Simulation summary

- TiW3Se6Te2 (Pmm2): PBE+D3(BJ) formation energy -0.51 eV/atom
- CsCl-type ErMg: PBEsol+U calculated band gap 0.00 eV
- CaCu5-type YCu5 (P6/mmm), -1% biaxial strain in the (0001) plane: r²SCAN strain normal to the (0001) plane 0.870 %
- BeLiSb (P63mc): HSE06@PBE calculated smallest direct gap 1.701 eV